Simulation summary

According to harmonic transition-state theory on r2SCAN+rVV10//rev-vdW-DF2, H2O2* → OOH* + H* on Rh(111) precovered with 9.9 CO/nm² (lateral cell area: 1.01 nm²) (remark: the same calculation in rev-vdW-DF2 missed its lab check on clean surfaces' barriers; an adsorbed state may be short-lived; the slab's lower magnetic state isn't used) has a log10 of the backward rate constant in s⁻¹ (300 °C, per site at unit coverages) of 6.9.